Interstitial H in zinc-blende GaP (F-43m) (charge -1, no free-carrier scattering, 1e20 defects/cm³) was studied in r2SCAN + T-matrix and Boltzmann transport (remark: this method missed its lab check on dopants that give free carriers; the defect's scattering is probably a little low; may not be converged in the phonon mesh), where its reduction of the lattice thermal conductivity at 300 K equals 63 % and its added thermal resistivity at 300 K equals 17 m K/kW.
A surface O atom (bonded to Ga, and to Zr of the adsorbate; 0.3 Å above the adsorbate-free surface's top heavy atom) beside reacted ZrCp(NMe2)3 (split into C9H17N2Zr (on O and Zn) and C2H6N (on Ga)) on bare a-InGaZnO4 surface (θ = 0.86 nm⁻²) was studied in PBEsol ΔSCF on r2SCAN+rVV10 geometries (remark: its lab check passed, but had no case like this; one small patch, and a learned potential made the glass; other products may be lower), where its core-level O 1s binding energy (from the vacuum level of the adsorbate-free surface, calibrated to one measured line) equals 536.47 eV and its core-level O 1s binding-energy shift (relative to the substrate's own line) equals 0.39 eV.